Computed values

## alpha-cristobalite SiO2 (101) surface carrying 4.9 × 10¹⁴ single silanols/cm², band of the antisymmetric Hf-N stretch of N bonded to two C and Hf (mixed with the rock of CH3 bonded to N; symmetric N-C stretch of CH3 bonded to N; one mode per cell) at the reacting site after the step La-O-H* + Hf(NMe2)4 → La-O-Hf(NMe2)3* + HNMe2 (earlier: LaCp3 binds at O-H and loses Cp as CpH, then H2O replaces the grafted group's Cp with OH, releasing CpH (twice)), slab model with a cell area of 1.6 nm²
rev-vdW-DF2 results
remark: other bonds also changed, which the equation doesn't show; the product may have lower forms
average length of the bonds undergoing the stretching vibration: 2.045 Å